DFT results

formula	symmetry	system	method	remark	result
monoclinic CoTi4N2	C2/m, monoclinic	-	r2SCAN+rVV10	the magnetic order is undecided	maximum magnetic moment on an individual atom 0.83 μB; net magnetization 0.00 T; absolute value of the spin polarization at EF 0.00 %; lowest energy among non-FM spin configurations, referenced to FM -6 meV per magnetic atom
tetragonal RhFe2B2	P4/mbm, tetragonal	-	r2SCAN	-	density ρ 8.21 g/cc; formation energy with respect to competing phases 152 meV/atom; cohesive energy 5.59 eV atom⁻¹; electronic DOS g(EF) 0.62 per eV per atom
triclinic AgC6F5	P-1, triclinic	-	r2SCAN+rVV10	-	density ρ 2.84 g/cc; formation energy with respect to competing phases 403 meV/atom; cohesive energy 5.15 eV atom⁻¹
cubic ordered Mg0.0625Cd0.9375O	Im-3m, cubic	-	HSE06	-	density ρ 7.96 g/cc; formation energy with respect to competing phases 16 meV/atom
orthorhombic ZnIr3	Imm2, orthorhombic	-	PBEsol	-	Wulff-averaged surface energy 2.48 J/m^2; surface area fraction of the dominant form on the equilibrium crystal shape 26 %; flatness of the equilibrium crystal shape 1.06; degree of elongation of the equilibrium particle shape 1; sphericity Ψ of the equilibrium particle shape 0.94; energy of formation for a particle 5 nanometres in size 0.189 eV atom⁻¹
orthorhombic InCdSbTe	Pmm2, orthorhombic	-	G₀W₀@r2SCAN (with r2SCAN's spin-orbit coupling added)	-	calculated direct bandgap Eg,dir (G0W0 with SOC) 0.50 eV; calculated direct QP gap minus fundamental QP gap (G_0W_0, SOC included) 0.00 eV
orthorhombic CrNbSc2C3 (010)	Cmcm, orthorhombic	treated as non-magnetic	r2SCAN	-	vacuum work function 3.75 eV
tetragonal Ir3Ti2Li (001)	P4/mmm, tetragonal	-	the study of adsorption in HSE06+D4 (starting from r2SCAN's structures)	on one of two sides that nearly tie	HSE06+D4 adsorption energy of hydrogen -1.27 eV
triclinic Al15Y16SiO48	P-1, triclinic	-	r2SCAN0	-	density ρ 5.47 g/cc; formation energy with respect to competing phases 54 meV/atom
orthorhombic NiNdO3 (001)	Pnma, orthorhombic	-	r2SCAN	-	specific surface energy 1.52 J/m^2
rhombohedral ordered Ba0.5Sr0.5O	R-3m, rhombohedral	Cl_i center	the study of a defect in DD-RSH-CAM (on r2SCAN's structures)	-	DD-RSH-CAM donor ionization energy 3.90 eV; defect acceptor ionization energy EA − EV from DD-RSH-CAM 2.91 eV; DD-RSH-CAM energy separation between the deepest defect level and the nearer of the VBM and CBM 2.46 eV
tetragonal ordered Ge0.25Si0.75	P-4m2, tetragonal	Ge_i center	the study of a defect in DD-RSH-CAM (with r2SCAN's lattice and size correction)	-	DD-RSH-CAM donor ionization energy 0.32 eV; DD-RSH-CAM energy separation between the deepest defect level and the nearer of the VBM and CBM 0.32 eV
Ag2CdSiTe4	I-42m	(001) surface	r2SCAN+rVV10	may be polar	specific surface energy 0.85 J/m^2
orthorhombic Nb6Si5 (121)	Ibam, orthorhombic	-	r2SCAN	-	vacuum work function 4.01 eV
orthorhombic ordered Ba0.5Ca0.5Ga2O4	Imm2, orthorhombic	-	HSE06	-	calculated min. direct gap 4.96 eV
cubic Mn7BiO12	-	-	r2SCAN	-	maximum magnetic moment on an individual atom 3.40 μB; net magnetization 1.58 T; absolute value of the spin polarization at EF 100 %; lowest energy among non-FM spin configurations, referenced to FM 6 meV per magnetic atom